DFT results

According to r2SCAN meta-GGA, magnesium lead zinc telluride (Mg2PbZnTe4) in Pm has a shortest distance from Mg to its first shell of neighbours of 2.782 Å and a longest distance from Mg to its first shell of neighbours of 2.954 Å.
According to DFT (PBEsol), magnesium beryllium manganese telluride (MgBeMn2Te4) in Cm has a shortest distance from Mg to its first shell of neighbours of 2.720 Å and a longest distance from Mg to its first shell of neighbours of 2.796 Å.
At the DFT (PBEsol) level, magnesium cadmium zinc oxide (MgCdZn2O4) in Pm shows a shortest distance from Mg to its first shell of neighbours of 1.927 Å and a longest distance from Mg to its first shell of neighbours of 1.998 Å.
According to r2SCAN meta-GGA, MgCdAgInS4 in Cm has a shortest distance from Mg to its first shell of neighbours of 2.404 Å and a longest distance from Mg to its first shell of neighbours of 2.514 Å.